Compound	Space group	System	observed	Method	Remark	low-frequency dielectric constant
beryllium oxide (BeO)	P4_2/mnm	-	BeO (P63mc): static permittivity 6.7 (ceramic)	DFT-LDA	-	7
NaAuSrSe2	P2/c	-	-	GGA-PBEsol	-	11
SrCaSn2TeS3	Pm	-	-	r2SCAN meta-GGA	doubtful	23
AlGaSe5	I-4	at 1.5 GPa	-	r2SCAN+D3(BJ)-ATM	-	21
Mg3ZnTe4 (magnesium zinc telluride)	P-43m	(111) biaxial strain, ε = +3%	-	r2SCAN meta-GGA	-	9
magnesium orthosilicate (Mg2SiO4)	Cmc2_1	P = 5 GPa	Mg2SiO4 (forsterite, orthorhombic, Pnma) at ambient pressure: static permittivity 6.2	GGA-PBEsol	-	14
Mg2HfO4	C2/m	-2.25% biaxial strain in the (100) plane, other dimensions held	-	GGA-PBEsol	-	12
PbNb2O6	C2/m	-	PbNb2O6 (orthorhombic, Amm2): static permittivity 227 (ceramic, 298 K, 81.0% dense)	GGA-PBEsol	-	29
In3GaAl2P6 (indium gallium aluminum phosphide)	P-4m2	-	-	GGA-PBEsol	-	13
CsRb2MgCl5 (cesium rubidium magnesium chloride)	Immm	-	-	GGA-PBEsol	-	7
CaZn3O4 (calcium zinc oxide)	Amm2	-	-	GGA-PBEsol	doubtful	9
CaLaAsTe	R3m	using the CaLaAsSe cell parameters	-	GGA-PBEsol	doubtful	19